Computed values

crystal, space group, theory, result
As3PTeS4, "P-1, #2", r²SCAN+D4, energy of formation -0.12 eV/atom
VFe5Si2, P4/mmm, DFT (PBE), density 7.31 g/cm³; energy above competing phases -10 meV/atom; cohesive energy 5.30 eV/atom; states at Fermi level 0.36 per eV per atom
Pd5Au2Tl, "P4/mmm, #123", DFT (r2SCAN), net moment 0.00 μB/atom
LaIrH5, "Immm, #71", DFT (r2SCAN), energy of formation -0.60 eV/atom